{"compound": "the gas-phase dissociative ionization e⁻ + Ti(vinyl)(OMe)3 → Ti(OMe)3⁺ + C2H3 + 2 e⁻", "method": "B2GP-PLYP-D3(BJ)//ωB97X-D3(BJ)", "remark": "not checked against measurements", "0 K thermochemical limit for the reaction [eV]": 9.31}
{"compound": "a regular Ga-O bond near the interface of amorphous HfO2 on amorphous InGa3Zn2O8", "system": "2.2 Å into the amorphous InGa3Zn2O8 from interface 1, total charge 0, reaction: Ga-O + HF → Ga-F + H-O", "method": "RPBE", "remark": "one path at one site in one model; the bonds that change differ from those named; an end point may not be fully relaxed; the path dips below its start; the path dips below its end; the products have a lower arrangement; not checked against measurements", "reaction energy [eV]": 0.40}
{"compound": "cyclo[C(CH2)CHCHCHCH](ads) on Rh(211)", "method": "r2SCAN+rVV10//rev-vdW-DF2", "remark": "the same calculation in rev-vdW-DF2 missed its lab check on binding energies; the slab's lower magnetic state isn't used", "adsorption Gibbs free energy ΔG_ads(T, p) at T = 200 °C and p = 10 Pa, harmonic approximation [eV]": -2.81, "adsorption Gibbs free energy ΔG_ads(T, p) at T = 300 °C and p = 10 Pa, harmonic approximation [eV]": -2.52, "adsorption Gibbs free energy ΔG_ads(T, p) at T = 400 °C and p = 10 Pa, harmonic approximation [eV]": -2.23}
{"compound": "amorphous In2O3 (a-In2O3)", "system": "In atom (neighbours O at 2.04, 2.05, 2.07 and 2.14 Å; nearest metal In at 3.38 Å; 2.38 Å from the defect) at an O vacancy (charge +1; the missing O was bonded to 4 In; nearest metals In at 2.0 Å, In at 2.3 Å, In at 2.4 Å, In at 2.8 Å and In at 4.0 Å)", "method": "HSE06 on r2SCAN geometries", "remark": "not checked against measurements; a learned potential made the glass; it may ionize in a larger cell; this method's Ga and In couplings were 30 to 70% too small in two measured radicals; the isotropic part lacks core polarization; this form is never the stable one in HSE06", "isotropic hyperfine constant A_iso of ¹¹⁵In [MHz]": 95.0, "principal ¹¹⁵In hyperfine coupling constant of least magnitude [MHz]": 89.0, "intermediate-magnitude principal value of the ¹¹⁵In hyperfine tensor [MHz]": 90.0, "largest-magnitude eigenvalue of the In-115 hyperfine matrix [MHz]": 106}